HfBi₂FeO₆ in P2₁/c by PET-OMat-S (machine-learned potential) → bulk modulus 130 GPa
beta-BiFeO3 in Pnma, (001) surface, 5.4 Å film by r²SCAN (remark: not the ground state) → calculated band gap 0.92 eV
IrMoNbZr in F4̄3m by r²SCAN → density of states within about 0.4 eV of the Fermi level 0.416 states/eV per atom
MgZn2SSe2 in Imm2, (100) surface, 9.9 Å film by HSE → surface energy 0.41 J/m2
Al₂AgTi in P4/mmm, neutral titanium vacancy (V_Ti), supercell of 32 atoms by PBEsol+DMFT → largest lasting moment of a d shell in the paramagnet 0.308 μB, largest instantaneous moment of a d shell 1.660 μB
TiCu2 in Cmcm by PBEsol+DMFT → largest lasting moment of a d shell in the paramagnet 0.314 μB, largest instantaneous moment of a d shell 1.691 μB, mass enhancement of the quasiparticles 1.363
Ta₃ZrC₄ in I4/mmm, neutral carbon vacancy (V_C) (next to 5 Ta and 1 Zr), supercell of 40 atoms by HISS → density of states within about 0.4 eV of the Fermi level 0.242 states/eV per atom
AgCu2Zn3 in P4/mmm, (110) surface, 8.0 Å film by r²SCAN → surface energy 1.32 J/m2
NiHfSi₃ in Cmmm, (100) slab, thickness t = 3.9 Å by HSE → work function 4.71 eV
CrFCl₂ in Immm, bromine at the chlorine position (Br_Cl), sublattice concentration 1/16 by rVV10 → net spin moment of the cell 0.000 μB, largest spin moment on one atom 2.451 μB
AlCo₄Ti₅ in P4/mmm, (110) slab, thickness t = 4.1 Å by r²SCAN (remark: doubtful) → work function 4.15 eV
Cu₂NiLa in P1̄, (110) slab, thickness t = 12.1 Å by HSEsol → work function 3.02 eV